First-principles data

LDA gives TaRh(101) in #123 (18.2 Å thin film) an E_vac − EF of 4.69 eV. r²SCAN gives Cu2HfSe2Te(110) in #12 (11.5 Å thin film) a CBM depth below vacuum of 4.44 eV.